First-principles data

amorphous Ga-Zn-O with Ga:Zn = 2:1, O atom (bonded to 2 Ga and 1 Zn; 3.50 Å from the defect) at an O vacancy holding one H (charge +1; as H on metal; the missing O was bonded to 2 Ga and 2 Zn; nearest metals Ga at 1.7 Å, Ga at 2.2 Å, Zn at 2.5 Å, Zn at 2.5 Å and Zn at 2.9 Å) | DFT (r2SCAN) (remark: not checked against measurements; a learned potential made the glass; without the cell's charged background, about 0.2 eV higher per unit of positive charge; with the core hole its sign may differ) | O 1s binding energy shift in the initial-state approximation, relative to the O mean in the pristine film: -0.26 eV | O 1s BE shift (initial state only, same atom, defective minus pristine): 0.14 eV
alpha-Al2O3 [R-3c], C on O's site next to Si on Al's site, charge 0, C1 symmetry | DFT (r2SCAN) | bond length r(C–Si) in the defect centre: 1.791 Å | total spin moment m_spin: 1 μ_B
free-standing (001) slab of polar orthorhombic (Pca21) ZrO2 with 6 cation layers, polar axis along c, uptake of 1 HCl per face per 27 Å² cell, face polarity as cut | PBEsol on r2SCAN+rVV10 geometries (remark: not checked against measurements; the film left that phase as it relaxed, and what it became depends on the search) | surface excess energy per unit area relative to the parent crystal and gaseous HCl at 0 K, averaged over both sides: 0.232 J m⁻² | excess energy over the bulk monoclinic (P21/c) polymorph and free HCl molecules at 0 K: 116.6 meV per cation
α-cristobalite SiO2(101) with 4.9 single silanols per nm², band of the La-O stretch of O bonded to Hf and La (mixed with the skeletal bend at Hf bonded to three N and O; 2 modes per cell) at the reacting site after the step La-O-H* + Hf(NMe2)4 → La-O-Hf(NMe2)3* + HNMe2 (earlier: LaCp3 binds at O-H and loses Cp as CpH, then H2O replaces the grafted group's Cp with OH, releasing CpH (twice)), 1.6 nm² cell | r2SCAN+rVV10 (remark: not checked against measurements; other bonds also changed, which the equation doesn't show; the product may have lower forms; less sure, as it couples to atoms that were held) | IR band intensity per simulation cell (electric field along the surface normal): 14 km/mol
tetragonal magnesium fluoride, Ir_Mg center | r2SCAN with HSE06 band edges | most positive thermodynamically stable charge state: 2 e
hexagonal lanthanum oxide, Zr_La-Al_La complex, charge -1, C1 symmetry, local vibrational mode: the 3rd highest of 4 found about its light atoms, mostly of atoms other than the defect's Al | DFT (r2SCAN) | fractional contribution to the kinetic energy of the mode from one oxygen atom located 1.78 Å from the defect aluminum: 0.34 | fractional contribution to the kinetic energy of the mode from one oxygen atom located 1.79 Å from the defect aluminum: 0.30 | fractional contribution to the kinetic energy of the mode from one oxygen atom located 1.82 Å from the defect aluminum: 0.15 | fractional contribution to the kinetic energy of the mode from one oxygen atom located 1.77 Å from the defect aluminum: 0.11 | proportion of the vibrational mode's kinetic energy localised on the aluminum of the defect: 0.07
amorphous In-Zn-O with In:Zn = 1:3, In atom (bonded to 5 O; 3.27 Å from the defect) at an O vacancy (charge +2; the missing O was bonded to 1 In and 3 Zn; nearest metals Zn at 2.1 Å, Zn at 2.1 Å, In at 2.5 Å, Zn at 2.8 Å and In at 3.3 Å) | LAK on r2SCAN geometries (remark: such values missed their lab check, which had only other elements; a learned potential made the glass) | nuclear quadrupole interaction constant C_Q(¹¹⁵In): -91 MHz
4H-silicon carbide, Cl_C-B_C complex, lowest-energy configuration for each charge state | DD-r2SCAN (remark: its two charges lie on unlike sites or axes; not checked against measurements) | E(+/0) - E_VBM: 2.59 eV | pressure dependence of the (+1/0) level above EV, d(ET − EV)/dP: 5 meV/GPa | pressure coefficient of EC − ε(+1/0): -2 meV/GPa